First-principles data

1. CdNi2Br6 (space group P-31m, #162): r2SCAN+rVV10 elastic constant C33 26.09 GPa, elastic constant C44 4.76 GPa, maximum spin magnetic moment on a single atom 1.545 μB, ν_VRH 0.290
2. ScZr4TiGe4 (space group P4/m, #83): r2SCAN elastic constant C33 209.8 GPa, elastic constant C44 104.2 GPa, ν_VRH 0.234, longitudinal sound velocity v_l (polycrystalline) 6.009 km/s, polycrystalline transverse sound velocity 3.542 km/s, Debye temperature (elastic) 437.8 K
3. CaCuZnGe2 (space group I-4m2, #119): HSE06 elastic constant C33 148.9 GPa, elastic constant C44 52.41 GPa, ν_VRH 0.232, longitudinal sound velocity v_l (polycrystalline) 4.912 km/s, polycrystalline transverse sound velocity 2.902 km/s, Debye temperature (elastic) 362.8 K
4. lanthanum orthotantalate (space group I4_1/amd, #141): HSE06 elastic constant C33 249.5 GPa, elastic constant C44 31.27 GPa, ν_VRH 0.358, longitudinal sound velocity v_l (polycrystalline) 5.090 km/s, polycrystalline transverse sound velocity 2.392 km/s, Debye temperature (elastic) 314.9 K
5. Hf5ZrS3 (space group R3, #146): r2SCAN elastic constant C33 217.8 GPa, elastic constant C44 97.10 GPa, ν_VRH 0.295, longitudinal sound velocity v_l (polycrystalline) 4.671 km/s, polycrystalline transverse sound velocity 2.518 km/s, Debye temperature (elastic) 311.1 K
6. AgCu2PS4 (space group I-42m): r2SCAN elastic constant C33 93.21 GPa, elastic constant C44 28.92 GPa, ν_VRH 0.356, longitudinal sound velocity v_l (polycrystalline) 5.009 km/s, polycrystalline transverse sound velocity 2.367 km/s, Debye temperature (elastic) 300.4 K
7. IrPtNi4Al6 (space group I4mm, #107): r2SCAN elastic constant C33 244.9 GPa, elastic constant C44 128.7 GPa, ν_VRH 0.344, longitudinal sound velocity v_l (polycrystalline) 5.696 km/s, polycrystalline transverse sound velocity 2.777 km/s, Debye temperature (elastic) 399.6 K
8. Cr4AuGeC2 (space group P-6m2): HSE06 elastic constant C33 342.2 GPa, elastic constant C44 63.35 GPa, ν_VRH 0.324, longitudinal sound velocity v_l (polycrystalline) 6.044 km/s, polycrystalline transverse sound velocity 3.086 km/s, Debye temperature (elastic) 461.3 K
9. CdAlSbTe (space group R3m, #160): LDA elastic constant C33 98.65 GPa, elastic constant C44 20.17 GPa, ν_VRH 0.315, longitudinal sound velocity v_l (polycrystalline) 3.967 km/s, polycrystalline transverse sound velocity 2.061 km/s, Debye temperature (elastic) 220.0 K
10. ordered IrNiGe0.5Si0.5 (space group P4mm, #99): r2SCAN elastic constant C33 389.1 GPa, elastic constant C44 53.10 GPa, ν_VRH 0.380, longitudinal sound velocity v_l (polycrystalline) 5.005 km/s, polycrystalline transverse sound velocity 2.205 km/s, Debye temperature (elastic) 317.6 K
11. MgZn2O3 (space group P-3m1, #164): PBEsol elastic constant C33 314.6 GPa, elastic constant C44 71.03 GPa, ν_VRH 0.300, longitudinal sound velocity v_l (polycrystalline) 7.020 km/s, polycrystalline transverse sound velocity 3.755 km/s, Debye temperature (elastic) 587.1 K
12. BaHSeI (space group P63mc), on the lattice of BaHSI: r2SCAN elastic constant C33 22.73 GPa, elastic constant C44 11.36 GPa, ν_VRH 0.403